Computed values

Formula  Case  Theory  Local magnetic moment in the atomic spheres of the Ti at 10.02 fs [μB]  Local magnetic moment in the atomic spheres of the Ti at 21.41 fs [μB]  Local magnetic moment in the atomic spheres of the Ti at 34.43 fs [μB]  Local magnetic moment in the atomic spheres of the Ti at 47.39 fs [μB]  Local magnetic moment in the atomic spheres of the Ti at 67.04 fs [μB]  Local magnetic moment in the atomic spheres of the Ti at 86.69 fs [μB]
initially bare TiN(100), then modified (N replaced by O: 8.4 per nm²)  recoil ejection of Ti from the surface, kick along the outward normal to the Ti atom, which has 2 Ti-N and 3 Ti-O bonds to the surface and lies 0.36 Å below the highest atom, 0.71 nm² cell at 0 K, one trajectory after a recoil of 6.922 eV  r²SCAN molecular dynamics  0.94  1.54  1.89  2.13  2.34  2.39